DFT results

r²SCAN with HSE06 band edges run on MgSn2O5 (space group Cmcm), Cl on O's site, site 8f at 0 0.05 0.12, in the growth that favours it most (remark: further charges may be stable) finished: ΔE_f(q = +1) with the Fermi energy at the VBM = -1.40 eV, ΔE_f(q = -1) with the Fermi energy at the VBM = 6.32 eV
r²SCAN+rVV10 with HSE06 band edges run on Cd2ZnTe2Se (space group Cmc2_1), H_{i}, in the growth that favours it most finished: ΔE_f(q = +1) with the Fermi energy at the VBM = 1.09 eV, ΔE_f(q = -1) with the Fermi energy at the VBM = 3.14 eV
r²SCAN+rVV10 with HSE06 band edges run on GeNb2Te4 (space group P2_1/c), Sb_{Te}, site 4e at 0.06 0.01 0.38, in the growth that favours it most finished: ΔE_f(q = 0) with the Fermi energy at the VBM = 0.58 eV, ΔE_f(q = -1) with the Fermi energy at the VBM = 0.61 eV
r²SCAN with HSE06 band edges run on La2Si2O7 (space group P1), O_{i}, in the growth that favours it most (remark: further charges may be stable) finished: ΔE_f(q = +2) with the Fermi energy at the VBM = 1.15 eV, ΔE_f(q = +1) with the Fermi energy at the VBM = 1.64 eV, ΔE_f(q = 0) with the Fermi energy at the VBM = 2.52 eV, ΔE_f(q = -1) with the Fermi energy at the VBM = 5.47 eV, ΔE_f(q = -2) with the Fermi energy at the VBM = 8.26 eV